Computed values

At the r2SCAN+D3(BJ) level, the Ge_In defect (site 4 of 4) in In4Se3S (Pmm2, No. 25) (sublattice concentration 1/16) (remark: doubtful: the moment doesn't fit the electron count, so bands are partly filled on this k-mesh) shows a total spin moment ms of the cell of 0.556 μ_B and a max. atomic spin moment ms of 0.086 μ_B.
According to r2SCAN meta-GGA, Ag substituting for Hg in SrHgO2 (R-3m) (1 in 7) has a total spin moment ms of the cell of 1 μ_B and a max. atomic spin moment ms of 0.297 μ_B.
At the DFT (PBEsol) level, the Bi_Se defect (3-fold site) in gamma-Sr2GeSe4 (sublattice concentration 1/16) shows a total spin moment ms of the cell of 1 μ_B and a max. atomic spin moment ms of 0.272 μ_B.
At the optB88-vdW level, the Mn_Ta defect in TaP (I41md, No. 109) (sublattice concentration 1/18) shows a total spin moment ms of the cell of 1.948 μ_B and a max. atomic spin moment ms of 2.335 μ_B.
At the DFT (PBEsol) level, a vanadium atom occupying an In lattice site in Ni3Sn-type Ni3In (doped with 25% vanadium) shows a total spin moment ms of the cell of 0.000 μ_B and a max. atomic spin moment ms of 0.000 μ_B.
At the MS2 level, the P_O defect (5-fold site) in orthorhombic LaScO3 (doped with 8.33% phosphorus) shows a total spin moment ms of the cell of 1 μ_B and a max. atomic spin moment ms of 0.314 μ_B.
At the r2SCAN meta-GGA level, the Bi_Hf defect in SrPbHf2O6 (Amm2, No. 38) (sublattice concentration 1/6) shows a total spin moment ms of the cell of 1 μ_B and a max. atomic spin moment ms of 0.173 μ_B.
At the r2SCAN meta-GGA level, a Zn atom occupying a B lattice site in rhombohedral Ba2SrB2O6 (R-3m) (1 in 8) shows a total spin moment ms of the cell of 1 μ_B and a max. atomic spin moment ms of 0.195 μ_B.
According to r2SCAN+D3(BJ)-ATM, the V_Y^0 defect in YTaO4 (Pmn21, No. 31) (simulation box of 24 atoms) has a total spin moment ms of the cell of 3 μ_B and a max. atomic spin moment ms of 0.876 μ_B.
According to r2SCAN+D3(BJ)-ATM, N substituting for O (next to 2 La, 1 Lu and 1 Y) in La3Y2LuO9 (P3m1) (11.1% N) has a total spin moment ms of the cell of 1 μ_B and a max. atomic spin moment ms of 0.755 μ_B.
According to vdW-DF-C09, the Bi_Mg defect in orthorhombic MgGeN2 (Pna21, No. 33) (doped with 12.5% bismuth) has a total spin moment ms of the cell of 1 μ_B and a max. atomic spin moment ms of 0.447 μ_B.
According to TM, the Ti_In defect in InAl4BAs6 (P3m1, No. 156) (sublattice concentration 1/4) (remark: doubtful: the moment doesn't fit the electron count, so bands are partly filled on this k-mesh) has a total spin moment ms of the cell of 0.790 μ_B and a max. atomic spin moment ms of 0.566 μ_B.
According to r2SCAN meta-GGA, the H_i^0 defect in MgCdZnS3 (Cm, No. 8) (simulation box of 36 atoms) has a total spin moment ms of the cell of 1 μ_B and a max. atomic spin moment ms of 0.164 μ_B.
According to LDA+U, the Fe_Cu defect in delafossite ScCuO2 (R-3m, No. 166) (sublattice concentration 1/7) has a total spin moment ms of the cell of 3 μ_B and a max. atomic spin moment ms of 3.178 μ_B.
At the DFT (PBEsol) level, the V_Ga^0 defect (site 2 of 2) in Ga2B3N5 (Cm, No. 8) (simulation box of 30 atoms) (remark: doubtful: the moment doesn't fit the electron count, so bands are partly filled on this k-mesh) shows a total spin moment ms of the cell of 1.381 μ_B and a max. atomic spin moment ms of 0.267 μ_B.
According to r2SCAN+D3(BJ), the Te_P defect in MgP2H10O10 (P-1, No. 2) (sublattice concentration 1/4) has a total spin moment ms of the cell of 1 μ_B and a max. atomic spin moment ms of 0.102 μ_B.
At the mBJ level, the V_Sr^0 defect in Sr2HFCl2 (P-4m2, No. 115) (simulation box of 24 atoms) shows a total spin moment ms of the cell of 2 μ_B.
At the PBEsol+D3(BJ) level, the Ga_Cu defect in Rb2CuCl2Br2 (P21/c, No. 14) (sublattice concentration 1/4) (remark: doubtful) shows a total spin moment ms of the cell of 0.000 μ_B and a max. atomic spin moment ms of 0.000 μ_B.
According to rev-vdW-DF2, the N_O defect (site 5 of 6) in Cd3InGaO6 (R3m, No. 160) (doped with 16.7% nitrogen) has a total spin moment ms of the cell of 1 μ_B.
At the DFT (PBEsol) level, the V_P^0 defect (site 8 of 8) in InGa3Al4P8 (R3m, No. 160) (simulation box of 48 atoms) (remark: doubtful) shows a total spin moment ms of the cell of 0.996 μ_B.
At the r2SCAN meta-GGA level, the Br_Se defect in Ca4N2Se (Cmcm, No. 63) (sublattice concentration 1/4) shows a total spin moment ms of the cell of 0.928 μ_B and a max. atomic spin moment ms of 0.079 μ_B.
At the r2SCAN+rVV10 level, a neutral Zr vacancy in CrTi2ZrN4 (P4/mmm) (32-atom cell) (remark: doubtful) shows a total spin moment ms of the cell of 10.88 μ_B.
According to AM05, the H_O defect (site 1 of 4) in Sr3Sn2O7 (Cmcm, No. 63) (sublattice concentration 1/28) (remark: doubtful: the moment doesn't fit the electron count, so bands are partly filled on this k-mesh) has a total spin moment ms of the cell of 0.896 μ_B and a max. atomic spin moment ms of 0.189 μ_B.
At the LDA+U level, Pb substituting for Mn in YMn3Al4O12 (Im-3) (1 in 6) (remark: not the ground state; doubtful: the moment doesn't fit the electron count, so bands are partly filled on this k-mesh) shows a total spin moment ms of the cell of 20.41 μ_B and a max. atomic spin moment ms of 3.919 μ_B.